Cs3AuPb4 in Pmmn by r²SCAN => average volume per atom 46 Å3/atom
AlAuCd$_{2}$Te$_{4}$ in I$\bar{4}$2m by DD-r2SCANH with spin-orbit coupling => theoretical band gap E$_{g}$ 1.3 eV
Cd$_{2}$BaLi$_{3}$P$_{3}$ in R3m by r²SCAN => theoretical density 4.26 g/cc, energy above the lowest-energy combination of other phases 5 meV atom⁻¹, cohesive energy 2.89 eV per atom
WGaCs$_{3}$O$_{6}$ in P2/m by r²SCAN => magnetic moment 0.0 μB/atom
KBiTeS in R3m by HSE06 => theoretical band gap E$_{g}$ 2.1 eV
NiNaAs in P4/nmm by r²SCAN => theoretical band gap E$_{g}$ 0.0 eV
NaSbBr$_{2}$F$_{2}$ in P$\bar{1}$ by HSE06, on the structure from r2SCAN => ion-clamped dielectric constant from the HSE06 hybrid functional 3.47
tin(IV) sulfide in Pc, temperature: 300, carriers: holes, doping: 19 by r²SCAN => polar optical phonon (POP) fraction of intrinsic hole scattering at 300 K 77 %, hole deformation potential Ξ$_{h}$ 2.0 eV, AMSET input high-frequency relative permittivity 6.7
CdMgNa$_{2}$P$_{2}$ in Ibam by r2SCAN+rVV10 => theoretical band gap E$_{g}$ 1.4 eV
LiCdGaF6 in P-31c, temperature: 300 by Boltzmann equation in PET-MAD, on a structure that the potential relaxed and DFT didn't => orientationally averaged κ$_{ph}$ at T = 300 K from the BTE with MLIP force constants 2.20 W/m·K, phonon thermal conductivity in the direction of highest conductivity at 300 K from Boltzmann transport calculations with an ML potential 2.86 W/m·K, smallest principal value of the MLIP-based BTE lattice thermal conductivity tensor at 300 K 1.87 W/m·K, max/min LTC anisotropy at 300 K (MLIP-BTE) 1.53, orientation-averaged phonon thermal conductivity at 300 K excluding phonon-isotope scattering (BTE with MLIP force constants) 2.21 W/m·K, MLIP-BTE average phonon linewidth normalized by frequency at 300 K 5.7 %
γ-TiCu in P4/nmm by phonons alone in PBEsol, at 300 K => 300 K mean free path of conduction electrons 6.8 nm
AlIr$_{3}$Tm$_{2}$ in P6$_{3}$/mmc by r²SCAN => ΔE$_{f}$ -1.1 eV per atom
Fe$_{2}$TbBaO$_{5}$ in Pmma by r²SCAN (remark: 4f moments left out) => max. atomic moment 3.59 μ_B, volume magnetization μ$_{0M}$ 0.00 T, magnetic energy difference ΔE = E$_{other}$ − E$_{FM}$ (lowest-energy other order) -168 meV per magnetic atom
Zr$_{2}$SiAsTe$_{2}$ in P$\bar{4}$m2 by r2SCAN+rVV10 => magnetic moment 0.0 μB/atom
GdCsS$_{4}$ in P4/nbm by r2SCAN+rVV10 => max. atomic moment 6.99 μ_B, volume magnetization μ$_{0M}$ 0.00 T, magnetic energy difference ΔE = E$_{other}$ − E$_{FM}$ (lowest-energy other order) -4 meV per magnetic atom
Ni$_{2}$BaGe in P6$_{3}$/mmc by r²SCAN => magnetic moment 0.0 μB/atom
NbPS in Immm by r²SCAN => rms Fermi velocity 3.19 10⁵ m/s, plasma frequency anisotropy ω$_{p}$,max/ω$_{p}$,min 1.80
Nb$_{2}$TaC$_{3}$ in P6$_{3}$/mmc by PBEsol => magnetic moment 0.0 μB/atom
AlMgSi in Pnma by r2SCAN, for the best-conducting or the mean polarisation (remark: above a zero of ε1 at 1.96 eV that is too damped to count) => energy of the first plasmon for the polarisation of highest conductivity or averaged over polarisations 15.64 eV
In$_{4}$Se$_{3}$S in R3m by r2SCAN+rVV10 with independent particles and HSE06's gap, where absorption reaches 1 per μm => optical absorption edge taken at α = 1 μm⁻¹ 1.37 eV
InLu$_{3}$O$_{6}$ in R$\bar{3}$ by r²SCAN => average volume per atom 14 Å3/atom
InKCl$_{2}$ in Cmcm by HSE06 => theoretical band gap E$_{g}$ 1.9 eV
molybdenum dihydride in P6$_{3}$mc by r²SCAN => magnetic moment 0.0 μB/atom
C$_{3}$SeCl in Pma2 by r2SCAN+D4 => magnetic moment 0.0 μB/atom